Calculated properties

| Compound | System | Theory | Remark | Result |
|---|---|---|---|---|
| amorphous SiO2 with 4.1 OH per nm² | band of the umbrella of CH3 bonded to C (2 modes per cell) at the reacting site after the step O-H* + O-Hf(NEtMe)3* → (O)2Hf(NEtMe)2* + HNEtMe (earlier: Hf(NEtMe)4 binds at O-H and loses NEtMe as HNEtMe), 1.5 nm² cell | r2SCAN+rVV10 | not checked against measurements; one small patch, and a learned potential made the glass; the product may have lower forms | surface-normal component of the infrared intensity per cell 4.5 km/mol |
| clean Si(001)-2×1 | band of the rock of SiH2 bonded to Si (mixed with the wag of SiH2 bonded to Si; one mode per cell) at the reacting site after the step Si2H6(g) → Si2H5* + H* (at the two atoms of one dimer (bare Si and bare Ge)), 2.4 nm² cell | GGA-PBEsol | not checked against measurements; the product may have lower forms; rough, from few k-points | in-plane IR intensity per cell (x + y) 59 km/mol |